Cd2SSe2Zn in Cmc2_1, -1.2% uniaxial strain along [100] by DFT-r2SCAN => mean electron effective mass 0.13 m_e
C6N6Na2Pt in P-31m, +1% biaxial strain in the (0001) plane by PET-OMAD-S (machine-learned potential) => volume 18 Å³/atom
Cu2B2S3Se in C2, C2 order with 42% unlike pairs by DFT-r2SCAN => mean electron effective mass 0.44 m_e
V2Pt3Zn in P4/mmm, +1.6% biaxial strain in the (110) plane by rMS-RPBEl => computed band gap 0.0 eV